We ran HSE06 on r2SCAN geometries on an O atom (neighbours Ga at 1.92 Å (which has 4 O), Ga at 2.00 Å (4 O), Ga at 2.05 Å (5 O), Zn at 2.20 Å (4 O); 2.88 Å from the defect) at an O vacancy (charge +1; the missing O was bonded to 3 Ga; nearest metals Ga at 1.6 Å, Ga at 2.1 Å, Ga at 2.2 Å, Ga at 3.1 Å and Zn at 3.3 Å) in amorphous Ga-Zn mixed oxide with a molar Ga-to-Zn ratio of 2:1 (remark: not checked against measurements; a learned potential made the glass; this form is never the stable one in HSE06) and found that its ¹⁷O isotropic hfcc is -30.3 MHz, its ¹⁷O hyperfine coupling Axx (smallest-magnitude principal value) is -21.3 MHz, its ¹⁷O HFC tensor principal value of intermediate magnitude is -21.3 MHz and its largest-magnitude ¹⁷O A-tensor principal component is -48.3 MHz.
When adsorbed CH3CHOH on Ru(0001) with preadsorbed CH2CHCH2 at 2.9 per nm² (1.02 nm² cell) is calculated with RPBE//rev-vdW-DF2 (remark: the same calculation in rev-vdW-DF2 missed its lab check on clean surfaces), the formation energy w.r.t. CH4(g) + H2O(g) + H2(g) is 2.97 eV and the E_ads − E_ads(clean surface), positive if weaker is 0.50 eV.
When an In atom (neighbours O at 2.00, 2.04, 2.08 and 2.12 Å; nearest metal Zn at 2.93 Å; 2.39 Å from the defect) at an O vacancy (charge +2; the missing O was bonded to 3 In and 1 Ga; nearest metals In at 2.4 Å, In at 2.4 Å, In at 2.5 Å, Ga at 2.6 Å and Ga at 2.6 Å) in amorphous In-Ga-Zn oxide (In:Ga:Zn = 2:3:1) is calculated with HSE06 ΔSCF on r2SCAN geometries (remark: not checked against measurements; a learned potential made the glass; includes a lasting rearrangement of the glass; without the cell's charged background, about 0.2 eV higher per unit of positive charge), the In 3d core-level shift (CLS) from the mean In binding energy in the pristine film is 0.34 eV.
When the metal with the most spin at an O vacancy holding one H (charge 0; with one electron trapped on metals) in amorphous Ga-Zn mixed oxide with a molar Ga-to-Zn ratio of 1:5 is calculated with LAK on r2SCAN geometries (remark: not checked against measurements; a learned potential made the glass; the isotropic part lacks core polarization; such forms are almost never the stable ones; some sites may ionize in a larger cell; some sites aren't minima in HSE06), the mean ⁶⁹Ga Fermi-contact hyperfine coupling across 13 sites where that is Ga is 1959 MHz, the isotropic ⁶⁹Ga hyperfine coupling, lowest of 13 sites where that is Ga is 812 MHz, the isotropic ⁶⁹Ga hyperfine coupling, highest of 13 sites where that is Ga is 3625 MHz and the 1σ dispersion of A_iso(⁶⁹Ga) among 13 sites where that is Ga is 835 MHz.